Rh(111) on a BaMg₂As₂(0001) substrate; r2SCAN+rVV10; shortest film–substrate distance: 2.47 Å; interface dipole Δ: 2.05 eV
CaBr₂(010) on MgAl₂C₂(101̄1); r2SCAN+rVV10 with HSE06 band edges; valence band lineup (film measured from the substrate): -3.30 eV; conduction band lineup (film measured from the substrate): 0.0575 eV